{"formula": "KTlHgSnTe4", "sg": "I222", "xc": "r2SCAN+rVV10", "mean K on-site force constant [N/m]": 29, "mean Tl on-site force constant [N/m]": 19, "mean Hg on-site force constant [N/m]": 53, "mean Sn on-site force constant [N/m]": 144, "mean Te on-site force constant [N/m]": 74}